DFT results

the (100) surface of α-PbO2-type (Pbcn) TiO2 (in H2O at Δμ = -1.0 eV (reference: free H2O molecule at 0 K), lowest-γ termination found) was studied in r2SCAN+rVV10 (remark: this method missed its lab check), where its surface energy equals 1.34 J/m2.